DFT results

Calculations on monoclinic FeCo₂ (space group C2/m) (+0.75% [001] uniaxial strain) with GGA-PBEsol yield a density of states within about 0.2 eV of the Fermi level of 0.943 states/eV per atom, a spin polarisation near the Fermi level of -51.41 %, a largest spin moment on one atom of 2.457 μB, an energy relative to the unstrained cell of 0.515 meV/atom and a uniaxial stress, positive in tension of 1.905 GPa.

Calculations on Ba2CaOsO6 (space group Fm-3m) with TPSS yield a density of states within about 0.2 eV of the Fermi level of 0.460 states/eV per atom, a spin polarisation near the Fermi level of 90.76 % and a largest spin moment on one atom of 1.318 μB.

With GGA-PBE, we obtain for a two-dimensional structure of SbNbSe₄ (under an in-plane biaxial strain of +1.5%) a density of states within about 0.2 eV of the Fermi level of 0.205 states/eV per atom, an energy relative to the unstrained cell of 3.773 meV/atom and a mean in-plane stress, positive in tension of 0.935 N/m.

Calculations on tetragonal Pt₃Au₅ (space group P4mm) (cell parameters taken from Ni₃Au₅) with r²SCAN yield a density of states within about 0.2 eV of the Fermi level of 0.598 states/eV per atom.

With GGA-PBE, we obtain for rhombohedral AgCo (space group R-3m) a density of states within about 0.2 eV of the Fermi level of 0.980 states/eV per atom, a spin polarisation near the Fermi level of -70.42 % and a largest spin moment on one atom of 1.793 μB.

Calculations on SrNi2Ag3 (space group P6/mmm) (+1% biaxial strain in the (0001) plane) with GGA-PBEsol (remark: doubtful) yield a density of states within about 0.2 eV of the Fermi level of 0.568 states/eV per atom.

With r²SCAN, we obtain for orthorhombic AuAg₂Sn₂ (space group Aea2) a density of states within about 0.2 eV of the Fermi level of 0.282 states/eV per atom.

Calculations on hexagonal TiSe (space group P6₃/mmc) ((0001) in-plane biaxial strain of -2.4%) with WC yield a density of states within about 0.2 eV of the Fermi level of 0.453 states/eV per atom.

Calculations on orthorhombic WCrSi₄ (space group Cmmm) ((001) in-plane biaxial strain of +1.6%) with BLYP yield a density of states within about 0.2 eV of the Fermi level of 0.099 states/eV per atom.

With vdW-DF-cx, we obtain for bcc In a density of states within about 0.2 eV of the Fermi level of 0.462 states/eV per atom, a mean Fermi velocity of 15.03 10⁵ m/s, a shear modulus (Hill average) of 2.83 GPa, a Young's modulus (Hill average) of 8.29 GPa, an elastic constant C11 of 38.17 GPa and an elastic constant C12 of 37.86 GPa. In the lab, In (face-centred tetragonal, I4/mmm) shows a shear modulus of 3.73 GPa. In the lab, In (tetragonal (tI2), I4/mmm) shows a Young's modulus of 10.6 GPa (298 K).

With AM05, we obtain for tetragonal Re₂Al (space group I4/mmm) a density of states within about 0.2 eV of the Fermi level of 0.444 states/eV per atom, a mean Fermi velocity of 4.899 10⁵ m/s, a Drude plasma energy (mean over directions) of 4.872 eV, a Drude plasma energy (in the basal plane) of 5.112 eV, a Drude plasma energy (along c) of 4.352 eV and a resistivity times mean free path, ρλ (mean over directions) of 11.90 10⁻¹⁶ Ω m².

With GGA-PBEsol, we obtain for rhombohedral PtPd₃Si₄ (space group R3) (cell parameters taken from PtNi₃Si₄) a density of states within about 0.2 eV of the Fermi level of 0.354 states/eV per atom.

With GGA-PBEsol, we obtain for hexagonal Na₂GaBC₂ (space group P-6m2) a density of states within about 0.2 eV of the Fermi level of 0.143 states/eV per atom.

Calculations on tetragonal LiInSnSb₂ (space group P-4m2) with WC yield a density of states within about 0.2 eV of the Fermi level of 0.526 states/eV per atom.

With GGA-PBE, we obtain for orthorhombic AuAg₃ (space group Pmmn) (+1.2% [010] uniaxial strain) a density of states within about 0.2 eV of the Fermi level of 0.238 states/eV per atom.

Calculations on Ta2S5 (space group I4/mmm) with RPBE yield a density of states within about 0.2 eV of the Fermi level of 0.432 states/eV per atom.

With LDA, we obtain for trigonal AlInAs₂ (space group P-3m1) a density of states within about 0.2 eV of the Fermi level of 0.454 states/eV per atom.

With GGA-PBE, we obtain for hexagonal SiC (space group P6₃/mmc) a density of states within about 0.2 eV of the Fermi level of 0.117 states/eV per atom and an energy relative to the Cm structure of 72.55 meV/atom.

Calculations on hexagonal CrPI (space group P-6m2) (cell parameters taken from MoPI) with optB88-vdW yield a density of states within about 0.2 eV of the Fermi level of 0.734 states/eV per atom, a spin polarisation near the Fermi level of 94.28 % and a largest spin moment on one atom of 3.995 μB.

With optB88-vdW, we obtain for VMoN2 (space group R-3m) a density of states within about 0.2 eV of the Fermi level of 0.898 states/eV per atom and a mean Fermi velocity of 3.361 10⁵ m/s.

With PBE+D4, we obtain for tetragonal Ca₂CuO₂Cl₂ (space group I4/mmm) ((001) in-plane biaxial strain of +1.2%) a density of states within about 0.2 eV of the Fermi level of 0.133 states/eV per atom.

With rev-vdW-DF2, we obtain for hexagonal WReS₂Se₂ (space group P-6m2) a density of states within about 0.2 eV of the Fermi level of 0.386 states/eV per atom.

With revPBE, we obtain for tetragonal Ca₂RuNbO₆ (space group P4/mmm) (at a pressure of 1.5 GPa) a density of states within about 0.2 eV of the Fermi level of 0.296 states/eV per atom and a largest spin moment on one atom of 0.000 μB.

Calculations on tetragonal Ni₂CuZn₃ (space group P4/mmm) ((110) in-plane biaxial strain of -1%) with GGA-PBEsol yield a density of states within about 0.2 eV of the Fermi level of 0.354 states/eV per atom, an energy relative to the unstrained cell of 1.919 meV/atom and a mean in-plane stress, positive in tension of -2.615 GPa.